Within AMSET without the carriers' screening of phonons (r2SCAN's bands fitted to HSE06's, with spin-orbit coupling), ordered Hg₀.₂Cd₀.₈S in R3m, No. 160 is found to have a fraction of hole scattering due to polar phonons in the pure crystal at 600 K of 91 %, a best-to-worst-axis S²σ ratio at 600 K from AMSET, at the hole concentration that maximises the best-axis S²σ of 2.2, an AMSET best-axis power factor S²σ at optimal hole doping at 600 K of 5.9 μW/(cm K²), an electrical conductivity σ computed with AMSET for 10¹⁹ cm⁻³ hole doping at 600 K of 7 S/cm and an AMSET-calculated mobility at 600 K for a hole concentration of 10¹⁹ cm⁻³ of 4 cm²/(V s). Cu₂InGaTe₄ in I4̄, No. 82 (temperature: 600, bands: hse06, carriers: holes, doping: 19) was studied in AMSET without the carriers' screening of phonons (r2SCAN's bands fitted to HSE06's, without spin-orbit coupling), where its fraction of hole scattering due to polar phonons in the pure crystal at 600 K equals 85 %, its inverse hole lifetime due to polar phonons in the impurity-free crystal at 600 K equals 43.6 per ps, its electrical conductivity σ computed with AMSET for 10¹⁹ cm⁻³ hole doping at 600 K equals 89 S/cm and its thermoelectric power from AMSET for 10¹⁹ holes/cm³ at 600 K equals 439 uV/K. stannite Cu₂CdSiTe₄ in I4̄2m, No. 121 was studied in AMSET without the carriers' screening of phonons (r2SCAN's bands fitted to HSE06's, with spin-orbit coupling), where its fraction of hole scattering due to polar phonons in the pure crystal at 600 K equals 92 %, its best-to-worst-axis S²σ ratio at 600 K from AMSET, at the hole concentration that maximises the best-axis S²σ equals 1.1, its AMSET best-axis power factor S²σ at optimal hole doping at 600 K equals 26.2 μW/(cm K²), its electrical conductivity σ computed with AMSET for 10¹⁹ cm⁻³ hole doping at 600 K equals 96 S/cm and its AMSET-calculated mobility at 600 K for a hole concentration of 10¹⁹ cm⁻³ equals 60 cm²/(V s). ThSe2 in Pnma was studied in AMSET without the carriers' screening of phonons (r2SCAN's bands fitted to HSE06's, with spin-orbit coupling), where its fraction of hole scattering due to polar phonons in the pure crystal at 600 K equals 99 %, its best-to-worst-axis S²σ ratio at 600 K from AMSET, at the hole concentration that maximises the best-axis S²σ equals 1.2, its AMSET best-axis power factor S²σ at optimal hole doping at 600 K equals 11.2 μW/(cm K²), its electrical conductivity σ computed with AMSET for 10¹⁹ cm⁻³ hole doping at 600 K equals 18 S/cm and its AMSET-calculated mobility at 600 K for a hole concentration of 10¹⁹ cm⁻³ equals 11 cm²/(V s).